Simulation summary

Q: What does r²SCAN give for Zr<sub>2</sub>NbZn (P4/mmm, #123)?
A: The size of the Nb NMR quadrupolar coupling C<sub>Q</sub> is 52.6 MHz, the highest Nb NQR frequency is 8.77 MHz, the electric field gradient V<sub>zz</sub> at Zn is -2.47 ×10²¹ V/m², the EFG asymmetry parameter η at the Zn site is 0.00, the size of the Zn NMR quadrupolar coupling C<sub>Q</sub> is 7.29 MHz and the highest Zn NQR frequency is 2.19 MHz.

Q: What does r²SCAN give for Nb<sub>2</sub>MoRu<sub>5</sub>B<sub>2</sub> (P4/mbm, #127)?
A: The size of the Mo NMR quadrupolar coupling C<sub>Q</sub> is 3.75 MHz, the highest Mo NQR frequency is 1.13 MHz, the electric field gradient V<sub>zz</sub> at B is 0.13 ×10²¹ V/m², the EFG asymmetry parameter η at the B site is 0.55, the size of the B NMR quadrupolar coupling C<sub>Q</sub> is 0.126 MHz and the highest B NQR frequency is 0.066 MHz.

Q: What does r²SCAN give for TaPdPt<sub>3</sub> (C2/c, #15)?
A: The size of the Pd NMR quadrupolar coupling C<sub>Q</sub> is 120 MHz and the highest Pd NQR frequency is 32.2 MHz.

Q: What does r²SCAN give for scandium oxide fluoride (P2<sub>1</sub>/c, #14)?
A: The size of the O NMR quadrupolar coupling C<sub>Q</sub> is 0.626 MHz, the highest O NQR frequency is 0.183 MHz, the electric field gradient V<sub>zz</sub> at F is -4.08 ×10²¹ V/m² and the EFG asymmetry parameter η at the F site is 0.61.